DFT results

clean (110) surface of tungsten, reaction Ta(NMe2)5 → Ta(NMe2)4* + NMe2* (Ta(NMe2)5 = pentakis(dimethylamido)tantalum) at a full inhibitor layer of butanethiol (bound by BuSH → C4H9* + S* + ½ H2; 2.7 per nm²), less one molecule per cell,, 1.48 nm² cell, gas at 10 Pa by transition-state theory on optB88-vdW//r2SCAN+rVV10 (remark: not checked against measurements; from a constrained structure, not a true saddle; the inhibitors move aside, over an unknown barrier; with estimated vibrations) → Arrhenius activation energy of the reaction from the adsorbed state (250 °C) 1.11 eV, log10 of the rate constant of the reaction from the adsorbed state in s⁻¹ (250 °C) -1.1, log10 of the forward rate per site in s⁻¹, ignoring the reverse reaction (250 °C) -3.8
amorphous SiO2 with 4.1 OH per nm², reaction C2H2N3* + H2O → triazole + OH* at a full inhibitor layer of 1,2,4-triazole (bound by triazole + OH* → C2H2N3* + H2O; 3.4 per nm²), 1.45 nm² cell, gas at 10 Pa by transition-state theory on optB88-vdW//r2SCAN+rVV10 (remark: r2SCAN+rVV10 missed its lab check on layers' densities and losses; one patch of a glass that a learned potential made; the slab has a lower form) → Arrhenius activation energy of the reaction from the adsorbed state (250 °C) 0.21 eV, log10 of the rate constant of the reaction from the adsorbed state in s⁻¹ (250 °C) 11.1, log10 of the reverse rate constant in s⁻¹ (250 °C) 5.6, Arrhenius activation energy of desorption of the gaseous product (250 °C) 0.65 eV, log10 of the rate constant of desorption of the gaseous product in s⁻¹ (250 °C) 10.4, log10 of the reaction probability per collision (250 °C) -1.0
bare Cu(111), reaction [C4H9S]* + HfCl4 → Cl* + [C4H9S]HfCl3 at a full inhibitor layer of butanethiol (bound by BuSH → C4H9S* + ½ H2; 6.1 per nm²), less one molecule per cell,, 1.48 nm² cell, gas at 10 Pa by transition-state theory on optB88-vdW//r2SCAN+rVV10 (remark: not checked against measurements; from a constrained structure, not a true saddle; the products lie above the transition state; the top may be a constrained point on the way into the layer; with estimated vibrations) → Arrhenius activation energy of the reaction from the adsorbed state (250 °C) 1.05 eV, log10 of the rate constant of the reaction from the adsorbed state in s⁻¹ (250 °C) 2.0, log10 of the reaction probability per collision (250 °C) -8.9
amorphous Al2O3 surface bearing 7.2 OH groups per nm², reaction [C6H6N]* + Mo(MeCp)(CO)2(NO) → [C6H6N]Mo(MeCp)(CO)(NO)* + CO (Mo(MeCp)(CO)2(NO) = dicarbonyl(methylcyclopentadienyl)(nitrosyl)molybdenum) at a full inhibitor layer of aniline (bound by aniline + OH* → C6H6N* + H2O; 4.5 per nm²), less one molecule per cell,, 1.11 nm² cell, gas at 10 Pa by transition-state theory on rev-vdW-DF2//r2SCAN+rVV10 (remark: not checked against measurements; an unconfirmed saddle; one patch of a glass that a learned potential made; the slab has a lower form; with estimated vibrations) → Arrhenius activation energy of the reaction from the adsorbed state (250 °C) 2.30 eV, log10 of the rate constant of the reaction from the adsorbed state in s⁻¹ (250 °C) -10.9, log10 of the reverse rate constant in s⁻¹ (250 °C) 1.7, log10 of the reaction probability per collision (250 °C) -24.7
clean (0001) surface of ruthenium, reaction Ta(NtBu)(NMe2)3 → Ta(NtBu)(NMe2)2* + NMe2* (Ta(NtBu)(NMe2)3 = (tert-butylimido)tris(dimethylamido)tantalum) at a full inhibitor layer of aniline (bound by aniline → C6H6N* + ½ H2; 1.9 per nm²), less one molecule per cell,, 1.57 nm² cell, gas at 10 Pa by transition-state theory on r2SCAN+rVV10 (remark: not checked against measurements; with estimated vibrations) → Arrhenius activation energy of the reaction from the adsorbed state (250 °C) 1.26 eV, log10 of the prefactor of the reaction from the adsorbed state in s⁻¹ (250 °C) 13.1, log10 of the rate constant of the reaction from the adsorbed state in s⁻¹ (250 °C) 0.9, log10 of the reverse rate constant in s⁻¹ (250 °C) 8.5, log10 of the forward rate per site in s⁻¹, ignoring the reverse reaction (250 °C) 0.9
amorphous Si3N4 with surface densities of 4.3 NH2 and 4.3 NH per nm², reaction Mo(CO)6 → Mo(CO)5* + CO at a full inhibitor layer of trichloro(propyl)silane (bound by Si(nPr)Cl3 + H* → SiC3H7Cl2* + HCl; 2.6 per nm²), less one molecule per cell,, 1.16 nm² cell, gas at 10 Pa by transition-state theory on rev-vdW-DF2//r2SCAN+rVV10 (remark: not checked against measurements; its edge-sharing tetrahedra may be unusually reactive; one patch of a glass that a learned potential made; the slab has a lower form; with estimated vibrations) → Arrhenius activation energy of the reaction from the adsorbed state (250 °C) 2.01 eV, log10 of the rate constant of the reaction from the adsorbed state in s⁻¹ (250 °C) -7.1, log10 of the reverse rate constant in s⁻¹ (250 °C) 6.4, log10 of the reaction probability per collision (250 °C) -20.4
amorphous HfO2 with 6.7 OH per nm², reaction O-H* + Ru(EtCp)2 → O-Ru(EtCp)* + EtCpH (Ru(EtCp)2 = bis(ethylcyclopentadienyl)ruthenium) at a full inhibitor layer of acetic acid (bound by AcOH + OH* → C2H3O2* + H2O; 6.7 per nm²), less one molecule per cell,, 1.19 nm² cell, gas at 10 Pa by transition-state theory on rev-vdW-DF2//r2SCAN+rVV10 (remark: not checked against measurements; a surface atom is drawn up, over an unknown barrier; an unconfirmed saddle; one patch of a glass that a learned potential made; with estimated vibrations) → Arrhenius activation energy of the reaction from the adsorbed state (250 °C) 2.51 eV, log10 of the rate constant of the reaction from the adsorbed state in s⁻¹ (250 °C) -11.7, log10 of the reaction probability per collision (250 °C) -25.3
NH2/OH/NH-terminated amorphous Si2N2O (1.7, 3.4 and 3.4 groups/nm², respectively), reaction N-H* + SnCl4 → N-SnCl3* + HCl, 1.18 nm² cell, gas at 10 Pa by transition-state theory on HSE06-D3(BJ)//r2SCAN+rVV10 (remark: r2SCAN+rVV10 missed its lab check on sticking probabilities; a higher saddle may lie on the way; an upper limit; its edge-sharing tetrahedra may be unusually reactive; one patch of a glass that a learned potential made; the slab has a lower form) → Arrhenius activation energy of the reaction from the adsorbed state (250 °C) 0.77 eV, log10 of the rate constant of the reaction from the adsorbed state in s⁻¹ (250 °C) 5.7, log10 of the reaction probability per collision (250 °C) -1.1
clean (110) surface of molybdenum, reaction GaCl3 → GaCl2* + Cl* at a full inhibitor layer of aniline (bound by aniline → C6H6N* + ½ H2; 2.6 per nm²), 1.54 nm² cell, gas at 10 Pa by transition-state theory on optB88-vdW//r2SCAN+rVV10 (remark: not checked against measurements; from a constrained structure, not a true saddle; the inhibitors move aside, over an unknown barrier; with estimated vibrations) → Arrhenius activation energy of the reaction from the adsorbed state (250 °C) 0.46 eV, log10 of the rate constant of the reaction from the adsorbed state in s⁻¹ (250 °C) 8.6, log10 of the reverse rate constant in s⁻¹ (250 °C) 10.6, log10 of the forward rate per site in s⁻¹, ignoring the reverse reaction (250 °C) 4.2
bare (100) face of TiN, reaction iPrOH → OiPr* + H* (by O-H scission, with the H going to the surface's N; iPrOH = isopropanol), 1.16 nm² cell, gas at 10 Pa by transition-state theory on r2SCAN+rVV10 (remark: this method missed its lab check on sticking probabilities; its electronic state is in doubt) → Arrhenius activation energy of the reaction from the adsorbed state (250 °C) 0.21 eV, log10 of the prefactor of the reaction from the adsorbed state in s⁻¹ (250 °C) 12.8, log10 of the rate constant of the reaction from the adsorbed state in s⁻¹ (250 °C) 10.8, log10 of the reverse rate constant in s⁻¹ (250 °C) 10.9, log10 of the forward rate per site in s⁻¹, ignoring the reverse reaction (250 °C) 4.5